Pd13Sn2 (P-1, no. 2), neutral Pd vacancy defect (VPd) (site 3 of 7), 30-atom supercell, Pd-rich conditions; r²SCAN; E_form 0.95 eV
Al5As2Sb3 (Cm), (010) surface, 6.3 Å film; GGA-PBEsol; calculated E_gap 0.00 eV
Pd3In (Pm-3m, no. 221), Lu substituting for In (LuIn), 1/8 substitution; HSE; substitutional energy -1.94 eV
NiBiAsO5 (P-1, no. 2); DFT-LDA; largest single-site spin moment (m_max) 1.548 μ_B
Zr5Pb3Te (P63/mcm, no. 193), Ti substituting for Zr (TiZr) (8-fold site), 1/20 substitution; r2SCAN+SOC (remark: doubtful: it includes the strain energy of another functional's geometry); substitutional energy 0.73 eV
Ru4Si3Ge (R3); HSE; calculated E_gap 0.69 eV
HfNb5C3N3 (P3m1, no. 156), neutral N vacancy defect (VN) (site 1 of 3), 48-atom cell, μi = μi(pure element); r²SCAN; E_form 3.14 eV
Y3RhPd2In2Sn (Cm, no. 8), neutral Rh-on-Pd antisite (RhPd), 27-atom simulation cell; HSE; near-Fermi-level density of states (DOS, window half-width ≈ 0.4 eV) 0.524 states/eV per atom